First-principles data

BaPd3Ga2 [P6/mmm, no. 191], neutral vacancy on the Ga sublattice (VGa), 36 atoms/cell; PBEsol; mean density of states in a window of roughly ±0.4 eV centred on EF 0.320 states/eV per atom
ScRuGa [P-62m, no. 189], neutral vacancy on the Sc sublattice (VSc), 27 atoms/cell; r2SCAN; mean outward relaxation of the nearest neighbours around the defect -0.086 angstrom; max. displacement of host atoms 0.372 angstrom
Co2Pt2Cu [Imm2, no. 44], (110) face, slab thickness = 6.4 Å; EAM (force field); surface energy 2.24 J m-2
Pt2SnSb3 [Pm, no. 6]; MS-PBEl; mean density of states in a window of roughly ±0.4 eV centred on EF 0.261 states/eV per atom